Calculated properties

rev-vdW-DF2 run on Ru(cyclo-CH2CHCHCHCHCH)(C6H6) adsorbed on the Ru(0001) surface finished: net Bader charge of the adsorbate = -0.85 e, work function shift on adsorption at 1 adsorbate per 1.59 nm² = -1.22 eV, ω_max of the adsorbate (harmonic) = 3063 cm^-1
r2SCAN on HSE06 geometries run on low quartz (SiO2), F–N complex (F_i–N_O), charge -1, spin 1/2, about C1 symmetry, nucleus: F with 1 Si at 1.72 Å, part of the defect, 2.22 Å from the atom with the most spin finished: Voronoi atomic spin population ρ = 0.089 electrons
ωB97M-V/SMD//B3LYP-D4 run on the first intermediate in the aqueous cleavage of the Si-O bond of Si(OSiH3)(OH)2-OSiH3 (a cluster model of SiO2) by water (helped by acetic acid), 3 further explicit waters, etchant at 1 mol/L, associative path; at this point: adduct finished: Wiberg bond order between the central Si and the leaving O = 0.67, IAO atomic charge at the Si centre = 1.87 e, IAO charge on the leaving O = -1.03 e
harmonic transition-state theory on r2SCAN+rVV10//rev-vdW-DF2 run on reaction Co(Me-amd)2* + H* → Co(Me-amd)* + HMe-amd* on Al/Co-terminated CoAl(110), HMe-amd: N,N'-dimethylacetamidine, Me-amd: N,N'-dimethylacetamidinate (remark: the same calculation in rev-vdW-DF2 missed its lab check on barriers; the energy of spin polarization is rev-vdW-DF2's; the saddle has no imaginary mode on a rigid slab; the program warned about an electronic state; may be too high, as its change with spin is borrowed; the saddle is only one stage's, and another may be higher; DFT didn't follow the whole path; the slab's lower magnetic state isn't used) finished: log10 of the reverse reaction rate per site in s⁻¹ at unit coverages and 300 °C = -1.3
scalar-relativistic r2SCAN run on isolated system of one neutral zinc atom and one neutral technetium atom, lowest state found, referenced to the free atoms (remark: not checked against measurements; r2SCAN's free Tc atom has a configuration that isn't the lowest in CCSD(T)) finished: E_int at R = 1.6 Å = 9.296 eV, E_int at R = 1.8 Å = 3.383 eV, E_int at R = 2 Å = 1.007 eV, E_int at R = 2.2 Å = -0.155 eV, E_int at R = 2.4 Å = -0.586 eV
DFT (r2SCAN) run on Pd (No. 225), [110] tensile deformation with full transverse and shear relaxation (remark: a lower, probably false magnetic state was set aside; run without spin, though a magnetic state lies lower at the highest stress) finished: separation of the neighboring palladium atoms pulled apart most under tensile loading to 7.5% strain = 2.972 Å, separation of the neighboring palladium atoms pulled apart most under tensile loading to 8.1% strain = 2.989 Å, separation of the neighboring palladium atoms pulled apart most under tensile loading to 8.8% strain = 3.007 Å, separation of the neighboring palladium atoms pulled apart most under tensile loading to 9.4% strain = 3.024 Å, separation of the neighboring palladium atoms pulled apart most under tensile loading to 10% strain = 3.041 Å, separation of the neighboring palladium atoms pulled apart most under tensile loading to 10.6% strain = 3.059 Å
hybrid DFT (HSE06) run on wurtzite ZnO (P63mc), Pt on Zn's site finished: zero-phonon line for electron capture in charge state +2 = 1.81 eV, reorganisation energy λ for electron capture by a centre of charge +2 = 0.99 eV, mean energy of the phonons coupled to electron capture by a center of charge +2 = 60 meV, classical activation energy for non-radiative electron capture by a centre of charge +2 = 0.17 eV, emission peak energy for radiative electron capture in charge state +2 = 0.82 eV, 300 K emission peak width (FWHM) for capture of a CBM electron by the +2 charge state = 0.63 eV
r2SCAN on rescaled PBEsol geometries run on Co (No. 194), isolated [2-1-10] nanowire with a diameter of 0.98 nm, made, 18 atoms/cell, 300 K, I ∥ wire axis (remark: not checked against measurements; a lower magnetic state may have been missed) finished: ballistic conductance G_b = 13.5 G₀, Sharvin conductance per unit area = 1.36 ×10¹⁵ S/m², ballistic conductance per area normalized to the bulk value = 1.28, electrical conductivity normalized to the bulk value for the same constant relaxation time = 1.25, relative contribution of the majority spin channel to the total ballistic conductance = 45 %
DFT (LDA) run on polar orthorhombic (Pca21) ZrO2 with Ga on 3.12% of the cation sites and Ta on 3.12% of the cation sites, stress-free, one quasi-random Zr30GaTaO64 cell (remark: not checked against measurements) finished: lattice parameter a = 5.210 Å, lattice constant b = 5.004 Å, c lattice parameter = 5.022 Å
rev-vdW-DF2 run on SiH2N(C(CH3)(NCH3))(CH3)* on Ni(111) (remark: this method missed its lab check) finished: formation energy w.r.t. CH4(g) + NH3(g) + SiH4(g) + H2(g) = 1.73 eV
RPBE + defect scattering theory run on Al3Zr (No. 221) (remark: not checked against measurements) finished: dilute-limit residual resistivity increase per at.% of excess Al, off-stoichiometry accommodated by vacancies on the Zr sublattice = 12.8 micro-ohm cm
DFT (r2SCAN) run on wurtzite GaN with Be on 18.8% of the cation sites and compensating vacancies on 6.25% of the N sites, stress-free, one quasi-random Ga39Be9N45 cell, uniform polarization reversal through the layered hexagonal structure (remark: the same calculation in r2SCAN+rVV10 missed its lab check; real films switch at far lower fields) finished: intrinsic coercive field from the maximum slope of the switching path, forward = 48.0 MV/cm, E_c,int from the path's maximum slope, backward direction = 43.7 MV/cm
hybrid DFT (HSE06) run on Hf0.5Zr0.5O2:Ti (Pca2₁, Ti on 3.12% of cation sites), cell and ions relaxed to zero stress, single Zr16Hf15TiO64 SQS cell, single-domain state, 1 along the long axis, 3 along P measured from the fluorite phase (remark: not checked against measurements) finished: elastic stiffness constant C44 = 92 GPa, elastic stiffness constant C55 = 80 GPa, elastic stiffness constant C66 = 125 GPa
LAK on r2SCAN geometries run on a-InGaZnO (In:Ga:Zn = 1:2:1), O atom (bonded to 2 In and 1 Ga at 1.86 to 2.08 Å), defect-free quenched configuration #2 (remark: such values missed their lab check; a learned potential made the glass) finished: oxygen-17 quadrupolar coupling C_Q = 4.25 MHz
r2SCAN+rVV10 run on H-capped Si(100)-(2×1) dimer surface, one H per dimer atom, after I substitution of 0.8 H per square nanometre, 1.18 nm² slab cell (remark: from a provisional projection) finished: ⟨ICOHP⟩ of intact Si–Si back bonds, before modification, surface Si sites taking up 1 added I = -5.35 eV, mean ICOHP per intact Si–Si back bond in the modified surface, surface Si carrying 1 added I = -5.32 eV
r2SCAN+rVV10 run on bare, unpassivated amorphous InGaZnO4, surface O atom (bonded to Ga and 2 In; 2.9 Å below the adsorbate-free surface's top heavy atom) beside reacted InEt3 (split into C4H10In (on O) and C2H5 (on In)), θ = 0.86 nm⁻² (remark: one small patch, and a learned potential made the glass; other products may be lower) finished: internuclear distance of the oxygen-gallium bond = 1.83 Å, smallest bond length d(O–In) = 2.08 Å, maximum bond distance r_max(O–In) = 2.39 Å
r2SCAN+rVV10 run on amorphous Si3N4 surface with 4.3 NH2 nm⁻² and 4.3 NH nm⁻², reaction [CHO2]* + Mo(CO)6 → [CHO2]Mo(CO)5* + CO at a full inhibitor layer of HCOOH (bound by HCOOH + NH2* → CHO2* + NH3; 4.3 per nm²), less one molecule per cell,, in-plane cell area 1.16 nm² (remark: not checked against measurements; its edge-sharing tetrahedra may be unusually reactive; one patch of a glass that a learned potential made; the slab has a lower form) finished: transition-state energy referenced to the reactants at infinite separation = 0.62 eV, energy barrier with respect to the adsorbed state = 1.28 eV, final-state energy with products adsorbed, relative to reactants at infinite separation = 0.02 eV, energy of the separated products relative to the separated reactants = 0.27 eV
hybrid DFT (HSE06) run on oxygen vacancy with 2 incorporated fluorine atoms near the interface of amorphous HfO2 on amorphous InGa3Zn2O8, a-HfO2 side of interface 2, d = 0.1 Å (remark: one site in one model; includes a wider rearrangement of the stack; not checked against measurements) finished: energy released on binding 2 free F atoms at constant charge +1 = 8.15 eV
HISS run on interstitial O in amorphous In-Zn oxide (In:Zn = 1:2), at a site where it rests at charge 0 as a peroxide ion, with O bonded to Zn at 1.97 Å, Zn at 2.08 Å, and O bonded to In at 2.13 Å, In at 2.23 Å, Zn at 2.42 Å, Fermi level at the conduction band minimum, against ½O2 (remark: a learned potential made the glass; not checked against measurements, and a related check on crystals missed; a single hole may be bound too weakly; one site in one model) finished: formation energy at charge -1 = 0.53 eV
r2SCAN ΔSCF on r2SCAN+rVV10 geometries run on amorphous HfO2 bearing 6.7 OH groups per square nanometer, surface Hf atom (bonded to 7 O; 2.5 Å below the adsorbate-free surface's top heavy atom) beside intact adsorbed ZrCp(NMe2)3, θ = 0.84 nm⁻² (remark: its lab check passed, but had no case like this; one small patch, and a learned potential made the glass; a bond of the surface opens; less sure for a transition metal in a compound) finished: ΔE_B(Hf 4f7/2) relative to the substrate line = 0.60 eV, initial-state contribution to the Hf 4f7/2 core-level shift relative to the substrate peak = 0.48 eV, Hf 4f7/2 XPS shift due to final-state effects, measured from the substrate's own peak = 0.12 eV
DFT (PBEsol) run on Hf0.5Zr0.5O2:Ge (Pca2₁, Ge on 6.25% of cation sites), biaxially strained (0%) (111) film, single Hf15Zr15Ge2O64 SQS, coherent polarization reversal, O-crossing path through Pbcm (cation planes traversed) (remark: the same calculation in r2SCAN+rVV10 missed its lab check; real films switch at far lower fields) finished: intrinsic coercive field from the maximum slope of the switching path, forward = 17.4 MV/cm, E_c,int from the path's maximum slope, backward direction = 18.5 MV/cm
transition-state theory on rev-vdW-DF2//r2SCAN+rVV10 run on Cl-terminated Si0.5Ge0.5(100)-(2×1) (one Cl per dimer atom), BCl3 adsorbed, supercell area 1.22 nm², p_gas = 10 Pa (remark: not checked against measurements; one random arrangement of the alloy) finished: log10 θ_eq of the intact molecule at 250 °C, neglecting reactions = -9.8
rev-vdW-DF2//r2SCAN+rVV10 run on fluorinated bixbyite In2O3(111), with 3.4 F per nm², reaction In(OCH3)* + 2 F* → In vacancy + InF2(OCH3)(g) at a top In atom (originally bonded to 3 O and 3 F), 1.78 nm² cell (remark: not checked against measurements) finished: E_des(etch product) = 5.80 eV
harmonic transition-state theory on optB88-vdW//rev-vdW-DF2 run on the reaction SiBrI3* → SiBrI2* + I* on Si-terminated C54-TiSi2(111) (remark: the same calculation in rev-vdW-DF2 missed its lab check on barriers) finished: log10 of the forward rate coefficient in s⁻¹ at 200 °C = 11.6, log10 of the forward rate coefficient in s⁻¹ at 300 °C = 11.9, log10 of the forward rate coefficient in s⁻¹ at 400 °C = 12.0, log10 of the reverse reaction rate per site in s⁻¹ at unit coverages and 300 °C = 1.1, log10 of the reaction probability per incident gas molecule at 300 °C = 0.0
r2SCAN+rVV10 on rescaled r2SCAN geometries run on Hf (P63/mmc), interstitial O, most stable site, O next to 6 Hf, O taken from O2 gas (remark: the same calculation in r2SCAN missed its lab check on heats of solution) finished: solution energy E_sol excluding zero-point energy = -6.15 eV, solution energy with zero-point vibrational energy (ZPVE) evaluated at the r2SCAN level = -6.12 eV
r2SCAN-D4//ωB97X-D3(BJ) run on the reactant complex of the gas-phase insertion CuCl + SiCl2 → Cu(SiCl3), singlet (remark: not checked against measurements) finished: ΔH(298 K) relative to separated reactants = -195.9 kJ/mol
r2SCAN-D4//ωB97X-D3(BJ) run on F⁺ fragment ion production via e⁻ + SiF4(NH3) → SiF3(NH3) + F⁺ + 2e⁻ in the gas phase (remark: not checked against measurements) finished: thermodynamic threshold energy at 0 K = 24.21 eV
r2SCAN with a full core hole run on amorphous In-Ga-Zn oxide (In:Ga:Zn = 1:3:2), O atom (neighbours Ga at 1.92 Å (which has 4 O), Ga at 1.93 Å (4 O), In at 2.14 Å (5 O); 2.51 Å from the defect) at an O vacancy (charge +2; the missing O was bonded to 1 In and 3 Ga; nearest metals Ga at 2.2 Å, In at 2.3 Å, Ga at 2.5 Å, Ga at 2.6 Å and Ga at 3.0 Å), 1 eV broadening, energy scale calibrated to ZnO's measured peak (remark: such values missed their lab check; a learned potential made the glass) finished: O K-edge onset energy (σ = 0.25 Mb) = 532.02 eV, O K-edge XAS centroid (528–548 eV) = 538.35 eV, O K-edge XANES peak energy (peak 1 of 4) = 533.7 eV, absorption peak position E_peak at the O K edge (peak 2 of 4) = 538.3 eV, O K-edge photoabsorption peak location (no. 3 of 4) = 544.0 eV, E_peak (O K-edge XAS, peak 4 of 4) = 546.6 eV
PBE0-D3(BJ)//ωB97X-D3(BJ) run on reaction CF3SO3H(g) → SO2(OH)(g) + CF3(g), parent molecule: trifluoromethanesulfonic acid (remark: not checked against measurements) finished: bond cleavage energy at 0 K = 2.72 eV
optB88-vdW//rev-vdW-DF2 run on Ni/Si-terminated NiSi(111) with adsorbed SiI (remark: the same calculation in rev-vdW-DF2 missed its lab check) finished: ΔE_f (vs. SiH4(g), HI(g), H2(g)) = -1.89 eV
a mean-field microkinetic model on RPBE//rev-vdW-DF2 (worse than guessing on published processes) run on thermal ALD of RuSi on Ru/Si-terminated CsCl-type RuSi(110) from Ru(acac)3, then SiCl4, then H2, doses: 10 Pa for 2 s then 100 Pa for 10 s then 100 Pa for 10 s, with 5 s purges, acac: acetylacetonate (remark: this model missed its lab check; the model has no sink for the precursor's carbon, so any that stays limits growth; some by-products' volatility is assumed; saturation is unsure, as dense layers rebuild the surface; no growth of RuSi; that may be false, as this functional puts deposition too far uphill) finished: net GPC (Ru, 400 °C) = 0.00 atoms/nm², net GPC (Si, 400 °C) = 0.00 atoms/nm²
PBEsol ΔSCF on r2SCAN+rVV10 geometries run on (2×2) phase of fcc-site O on Ir(111) at 1/4 ML coverage, Cl atom (bonded to Zr; one of 2 alike) of intact adsorbed ZrCl4, θ = 0.98 nm⁻² (remark: not checked against measurements) finished: Cl 2p3/2 core-electron binding energy shift (ΔCEBE) relative to Cl bound to Zr in an isolated ZrCl4 molecule once the adsorbate-free substrate's work function is added = -2.34 eV